Ru(0001), with a quarter layer of O in hcp hollows (2×2) versus amorphous Si3N4 with 4.3 NH2 and 4.3 NH per nm², initial uptake of MoF6 with no inhibitor, precursor at 10 Pa / transition-state theory on r2SCAN+rVV10 (no better than guessing on published processes) (remark: this method missed its lab check on sticking probabilities; first steps on ideal surfaces, not a film's selectivity; one patch of a glass that a learned potential made; the limits are for a further step that takes 1 s or no time; the slab has a lower form; this approach missed its lab check on selectivity) / lower limit of log10 of the uptake rate on O-covered Ru over that on Si3N4 (400 °C) -1.2 / lower limit of log10 of the uptake rate on O-covered Ru over that on Si3N4 (550 °C) -2.9 / upper limit of log10 of the uptake rate on O-covered Ru over that on Si3N4 (400 °C) 1.0 / upper limit of log10 of the uptake rate on O-covered Ru over that on Si3N4 (550 °C) 1.7
H-terminated Si(001)-(2×1) except at the reaction site, reaction SnH4(g) → SnH3* + H* (dissociative adsorption) at the two atoms of one dimer (bare Si and bare Si), 2.36 nm² cell / r2SCAN+rVV10 (remark: not checked against measurements) / binding energy before reaction (negative if bound) -0.55 eV / reaction energy relative to the separated reactants -2.71 eV
gas-phase reaction Se(nPr)2 → Se(nPr) + nPr / PBE0-D3(BJ) / bond-breaking enthalpy at 298 K 260.9 kJ mol⁻¹ / molar reaction entropy Δ_rS_m at 298 K and 1 bar 200 J/(mol K)
CuAl (C2/m), 0.2 at.% excess Al, cell with β = 125° / PBEsol + transition-state theory with r2SCAN vibrations (remark: the same calculation in r2SCAN missed its lab check on diffusion in compounds; leaves out a mechanism that could be faster; a lower path may exist) / -d ln D/d(1/kBT) at 300 °C, D being the net-transport (not tracer) diffusivity of Cu along a 1.40 eV / log10 of the mass-transport (non-tracer) diffusion coefficient of Cu along the a axis in cm²/s at 100 °C -21.5 / log10 of the mass-transport (non-tracer) diffusion coefficient of Cu along the a axis in cm²/s at 300 °C -14.8 / log10 of the mass-transport (non-tracer) diffusion coefficient of Cu along the a axis in cm²/s at 400 °C -13.0